Simulation summary

| Crystal | Space group | Functional | Result |
|---|---|---|---|
| Er2O2(CN2) | P-3m1 | r2SCAN meta-GGA | average frequency weighted by the Er partial VDOS 146 1/cm; average frequency weighted by the C partial VDOS 859 1/cm; average frequency weighted by the O partial VDOS 465 1/cm; average frequency weighted by the N partial VDOS 562 1/cm |
| cubic Co3MnTe4 | P-43m, No. 215 | r2SCAN meta-GGA | average frequency weighted by the Co partial VDOS 161 1/cm; average frequency weighted by the Mn partial VDOS 173 1/cm; average frequency weighted by the Te partial VDOS 107 1/cm |
| Cu2MgSnTe4 | P-42m | r2SCAN+rVV10 | phonon band center 130 1/cm; Debye temperature from the first moment of the phonon density of states 250 K; largest phonon band gap 64 1/cm; E_ZPE 24.2 meV per atom; constant-volume specific heat capacity at 298 K 0.245 J/(g K) |
| cubic ordered CdTe0.25Se0.75 | P-43m, No. 215 | r2SCAN+rVV10 | average frequency weighted by the Cd partial VDOS 98 1/cm; average frequency weighted by the Te partial VDOS 113 1/cm; average frequency weighted by the Se partial VDOS 145 1/cm |
| η-carbide Mo4Ni2C | - | r2SCAN meta-GGA | average frequency weighted by the Mo partial VDOS 182 1/cm; average frequency weighted by the Ni partial VDOS 213 1/cm; average frequency weighted by the C partial VDOS 594 1/cm |
| rhombohedral Ag2Ta4O11 | R-3c, No. 167 | r2SCAN meta-GGA | average frequency weighted by the Ag partial VDOS 64 1/cm; average frequency weighted by the Ta partial VDOS 173 1/cm; average frequency weighted by the O partial VDOS 446 1/cm |
| orthorhombic Ag2SeO4 | Fddd, No. 70 | r2SCAN meta-GGA | average frequency weighted by the Ag partial VDOS 77 1/cm; average frequency weighted by the Se partial VDOS 319 1/cm; average frequency weighted by the O partial VDOS 406 1/cm |
| orthorhombic MoF5 | Pbcm, No. 57 | r2SCAN+U+rVV10 | average frequency weighted by the Mo partial VDOS 270 1/cm; average frequency weighted by the F partial VDOS 315 1/cm |
| monoclinic Rb3BP2 | C2/c, No. 15 | r2SCAN+rVV10 | average frequency weighted by the Rb partial VDOS 70 1/cm; average frequency weighted by the B partial VDOS 572 1/cm; average frequency weighted by the P partial VDOS 211 1/cm |
| monoclinic SrCu2(TeO3)2Cl2 | P2_1, No. 4 | r2SCAN meta-GGA | average frequency weighted by the Sr partial VDOS 116 1/cm; average frequency weighted by the Cu partial VDOS 198 1/cm; average frequency weighted by the Te partial VDOS 180 1/cm; average frequency weighted by the Cl partial VDOS 144 1/cm; average frequency weighted by the O partial VDOS 431 1/cm |
| beta-CdP2 | P4_32_12, No. 96 | r2SCAN meta-GGA | average frequency weighted by the Cd partial VDOS 100 1/cm; average frequency weighted by the P partial VDOS 301 1/cm |
| pre-perovskite PbTiO3 | I4/m | r2SCAN meta-GGA | average frequency weighted by the Pb partial VDOS 79 1/cm; average frequency weighted by the Ti partial VDOS 330 1/cm; average frequency weighted by the O partial VDOS 395 1/cm |